Computed values

P replacing N in ZrLaN2 [#166] (1 out of 14) was studied in PBEsol, where its substitutional energy equals 2.1 eV.
Na substituting for Ca in CaRh2Ge2 [I4/mmm] (1 in 5) was studied in PBEsol, where its substitutional energy equals 1.6 eV.